In6AlSb7 (I-4m2, no. 119) by SOGGA11 → theoretical direct band gap 0.339 eV
Rb2LiRhF6 (Fm-3m) by hybrid DFT (HSE06) → theoretical direct band gap 4.442 eV